Simulation summary

formula	symmetry	case	theory	remark	result
hydroxylated (010) surface of β-Ga2O3 with terminal and bridging OH densities of 5.8 and 5.8 nm⁻², respectively	-	reaction O-H* + O-GaMe2* → (O)2GaMe* + CH4 (later ligand exchange; following O-H* + GaMe3 → O-GaMe2* + CH4; the grafted Ga is bonded to one O and one OH of the surface), in-plane supercell area 1.37 nm²	ωB97M-V//r2SCAN+rVV10	not checked against measurements	energy change of reaction, final state = separated products -0.16 eV; ΔE_rxn (separated products, best site found) -0.33 eV; reaction energy to the adsorbed products, before desorption -0.47 eV; desorption energy E_des (gaseous product) 0.31 eV
the gas-phase dissociation RuF(CO)3⁻ → RuF(CO)2⁻ + CO	-	-	ωB97M-V//ωB97X-D3(BJ)	not checked against measurements; unsure, as CCSD(T) disagrees	dissociation energy D_0 1.08 eV
pristine Ru(0001)	-	reaction [C2H5O]* + HfI4 → I* + [C2H5O]HfI3 at a full inhibitor layer of ethanol (bound by EtOH → C2H5O* + ½ H2; 5.7 per nm²), less one molecule per cell,, in-plane cell area 1.57 nm²	rev-vdW-DF2//r2SCAN+rVV10	not checked against measurements; the separated products may be too high	energy of the separated products relative to the separated reactants -1.69 eV
gaseous Si2Br6	-	name: hexabromodisilane	r2SCAN-D4//ωB97X-D3(BJ)	-	adiabatic ionization potential 9.06 eV
the gas-phase ligand exchange MoOF4 + AlH3 → MoH(O)F3 + AlH2F	-	-	ωB97X-D3(BJ)	-	ΔrS(298 K, 1 bar) 28.8 J/(mol K); ZPE correction to ΔH_rxn 5.6 kJ/mol
a-In–Ga–Zn–O with cation ratio In:Ga:Zn = 1:3:6	-	O atom (neighbours Ga at 1.85 Å (which has 3 O), Ga at 1.85 Å (4 O), Zn at 2.05 Å (4 O); 2.96 Å from the defect) at an O vacancy (charge +1; the missing O was bonded to 2 Ga and 2 Zn; nearest metals Ga at 1.8 Å, Zn at 1.9 Å, Ga at 2.4 Å, Zn at 2.4 Å and Ga at 3.5 Å)	DFT-r2SCAN	not checked against measurements; a learned potential made the glass; this form is never the stable one in HSE06	¹⁷O Fermi contact term -54.9 MHz; ¹⁷O hyperfine tensor eigenvalue closest to zero -42.8 MHz; intermediate-magnitude principal value of the ¹⁷O hyperfine tensor -43.4 MHz; largest-magnitude principal value of the ¹⁷O hyperfine tensor -78.4 MHz
beryllium–arsenic neutral-atom pair in isolation	-	lowest electronic state found, classical scattering, repulsive part of the potential, vs. center-of-mass energy	scalar-relativistic LDA	not checked against measurements	diffusion cross-section Q⁽¹⁾ at E = 100 eV 1.94 Å²; diffusion cross-section Q⁽¹⁾ at E = 300 eV 1.02 Å²; diffusion cross-section Q⁽¹⁾ at E = 1000 eV 0.438 Å²; diffusion cross-section Q⁽¹⁾ at E = 3000 eV 0.169 Å²
Si	-	H_{i}-O_{i} complex, spin magnetic moments of 0 and 1 μB in charge states +1 and 0, respectively	DFT-HSE06	one charge is never the lowest (negative U); such values missed their lab check	photoluminescence linewidth at 0 K for recombination of a conduction-band electron with the defect in charge state +1 0.08 eV; FWHM at 0 K of the luminescence from hole capture by a centre of charge 0 0.13 eV
Cl solute at the fcc Cu Σ5 (001) twist boundary	-	substitutional (Cu replaced), solute loading 1.56 atoms per nm²	LAK + Landauer transport	the same calculation in r2SCAN missed its lab check on pure metals' clean boundaries; may not be converged	increase in resistance-area product over the clean boundary 0.173 fΩ m²; AR 0.329 fΩ m²; mean probability of electron backscattering at the interface 26.7 %; Landauer conductance per unit area 0.8096 ×10¹⁵ S/m²
Mo(C6H6)(CO) adsorbed on the Mo(110) surface precovered with 8.0 × 10^14 O atoms/cm²	-	slab cell with a surface area of 1.12 nm²	r2SCAN+rVV10//rev-vdW-DF2	the same calculation in rev-vdW-DF2 missed its lab check on clean surfaces; the layer rearranges into a higher form than its reference, and a lower one may exist	formation energy relative to Mo(s), CH4(g), H2O(g) and H2(g) 7.41 eV
a-InGaZnO4 (cooling rate 270 K/ps)	-	O atom (neighbours Zn at 1.86 Å (which has 3 O), Ga at 1.92 Å (4 O), Zn at 2.14 Å (5 O), In at 2.27 Å (5 O); 3.47 Å from the defect) at an O vacancy (charge +2; the missing O was bonded to 1 In and 2 Zn; nearest metals Zn at 2.6 Å, Zn at 2.7 Å, In at 3.1 Å, Zn at 3.5 Å and Ga at 3.6 Å)	DFT-r2SCAN	such values missed their lab check; a learned potential made the glass; includes a lasting rearrangement of the glass	oxygen-17 quadrupolar coupling C_Q 3.08 MHz; electric-field-gradient (EFG) asymmetry η 0.37
gas-phase reaction ZnHBr → Zn + HBr	-	-	PBE0-D3(BJ)	not checked against measurements	ΔH‡_298K for a single step 260.2 kJ/mol; ΔS‡ (298 K, 1 bar), one step 20 J/(mol K)
Co native oxide surface model: wurtzite CoO(0001), 5.7 OH/nm², all bridging	-	MoCl5 adsorbed, cell footprint 1.40 nm², gas pressure set to 10 Pa	transition-state theory on HSE06-D3(BJ)//r2SCAN+rVV10	not checked against measurements; includes a rearrangement of the surface	base-10 logarithm of the equilibrium fractional coverage of the intact adsorbate at 250 °C, without reactions 0.0
hydroxylated m-ZrO2(-111) surface at a bridging OH coverage of 4.5 nm⁻²	-	band of the antisymmetric deformation of CH3 bonded to Si (6 modes per cell) at the reacting site after the step O-H* + SiMe3(NMe2) → O-SiMe3* + HNMe2, 1.3 nm² per periodic cell	r2SCAN+rVV10	such values missed their lab check in r2SCAN+rVV10; the product may have lower forms	minimum harmonic wavenumber among the band's modes 1427 cm⁻¹; harmonic vibrational frequency of the band's highest mode 1461 cm⁻¹
NH2-terminated α-cristobalite SiO2(101) surface (4.9 groups per nm²)	-	reaction N-H* + Si2Cl6 → N-Si(SiCl3)Cl2* + HCl (first ligand exchange; SiCl3 = trichlorosilyl), in-plane supercell area 1.63 nm²	ωB97M-V//r2SCAN+rVV10	not checked against measurements; the surface is metastable, as it has a lower form	adsorption energy before reaction, E(adsorbed) − E(separated) -0.97 eV; overall reaction energy, from separated reactants to separated products -0.36 eV; energy of the separated products relative to the separated reactants, at the best site found -0.43 eV; pre-desorption reaction energy, from separated reactants to adsorbed products -0.80 eV; desorption energy E_des (gaseous product) 0.44 eV
gas-phase reaction Ca(NEt2)2 → Ca(NHEt)(NEt2) + C2H4	-	-	ωB97M(2)//PBE0-D3(BJ)	not checked against measurements	ΔH_rxn at 298 K 87.9 kJ/mol
an O vacancy near the interface of amorphous SiO2 on amorphous InGaZnO4 (model 2)	-	1.8 Å into the amorphous SiO2 from interface 1, total charge 0, reaction: Si-Si + a free H atom → Si• + H-Si, or a bridge of H	LC-ωPBE	one path at one site in one model; may include a change elsewhere in the stack; not checked against measurements	activation barrier in the forward direction 0.07 eV; ETS − EFS 2.65 eV; energy of the final state relative to the initial state -2.58 eV
solid Al(C9H11F6N2O)(Me)2 (C9H11F6N2O has SMILES CN(C)CCN=C(C=C([O-])C(F)(F)F)C(F)(F)F)	-	disordered molecular solid treated as ordered, P21/c symmetry, primitive cell of 4 formula units, packing assumed from the corresponding indium compound	rev-vdW-DF2	this method missed its lab check on differences between like compounds; probably too high, as the crystal has no thermal expansion or disorder	ΔS_sub(298 K, 1 bar) 230 J/(mol K)
monoclinic MoAs2	C2/m, No. 12	r2SCAN-relaxed structure, b < c < a	PBEsol + Boltzmann transport with a constant mean free path	the same calculation in r2SCAN missed its lab check; a component's sign depends on the scattering that is assumed; so anisotropic that a polycrystal's value can lie far from the mean	direction-averaged ordinary low-field Hall coefficient RH at 295 K (negative for electrons) -3.36 ×10⁻¹⁰ m³/C
clean Si(001)-(2×1) surface with Ge as the topmost atomic layer	-	reaction Ge2H6(g) → GeH3* + GeH3* (dissociative adsorption; the two halves go to facing atoms of two dimer rows) at whichever two nearby dimer atoms give the lowest path (bare Ge and bare Ge), in-plane supercell area 2.36 nm²	transition-state theory on HSE06-D3(BJ)//r2SCAN+rVV10	r2SCAN+rVV10 missed its lab check on barriers	log10 of the surface reaction rate constant in s⁻¹, starting from the adsorbed state, at 800 °C 9.4; log10 of the surface reaction rate constant in s⁻¹, starting from the adsorbed state, at 1000 °C 9.9
AlN(0001) slab in which three of every four top aluminum atoms carry NH2 and the fourth carries NH3	-	reaction N-H* + HfI4 → N-HfI3* + HI, cell footprint 1.00 nm², gas pressure set to 10 Pa	transition-state theory on HSE06-D3(BJ)//r2SCAN+rVV10	r2SCAN+rVV10 missed its lab check on sticking probabilities; the adsorbed by-product has given its proton to another atom; the polar slab has an unscreened field	log₁₀ of the net reaction rate per surface site (s⁻¹) at 150 °C, side reactions ignored 4.0; log₁₀ of the net reaction rate per surface site (s⁻¹) at 250 °C, side reactions ignored 3.9; log₁₀ of the net reaction rate per surface site (s⁻¹) at 350 °C, side reactions ignored 3.9; log₁₀ of the net reaction rate per surface site (s⁻¹) at 450 °C, side reactions ignored 3.9
cubic Al	Fm-3m, No. 225	Zr substituting for Al at an intrinsic stacking fault (ISF) on (111)	r2SCAN (VASP)	-	relaxation volume at a bulk-like site far from the fault plane 9.3 Å^3
a-In–Ga–Zn–O with cation ratio In:Ga:Zn = 1:3:2	-	O atom (bonded to 2 In and 2 Zn; 3.54 Å from the defect) at interstitial H (charge -1; as a hydroxyl; nearest metals Zn at 2.6 Å, In at 2.6 Å, In at 2.7 Å, Ga at 3.0 Å and Ga at 3.1 Å)	DFT-r2SCAN	such values missed their lab check; a learned potential made the glass; metals trap two of the electrons, and in HSE06 such forms are almost never as stable as charge +1	oxygen-17 quadrupolar coupling C_Q 2.75 MHz; electric-field-gradient (EFG) asymmetry η 0.49
IrI⁻ formation by electron attachment to gas-phase IrOI with loss of a neutral oxygen atom	-	-	r2SCAN-D4//ωB97X-D3(BJ)	not checked against measurements; a ground state's spin is unsure	thermochemical onset at 0 K 3.24 eV